First-principles data

| compound | space group | case | functional | result |
|---|---|---|---|---|
| Sb2OSe2 | C2/m | (60-1) surface | r2SCAN+rVV10 | surface energy 0.31 J/m^2 |
| Ca3Cr2LaO12Ti2 | P1, No. 1 | - | hybrid DFT (HSE06) | maximum local magnetic moment 2.37 Bohr magnetons; J_s 0.00 T; energy of the lowest non-ferromagnetic order relative to the ferromagnetic state -5 meV per magnetic atom |